Calculated properties

We ran r2SCAN on orthorhombic Li5PSe4F2 [Amm2] and found that its Eg (r2SCAN, no SOC) is 1.62 eV.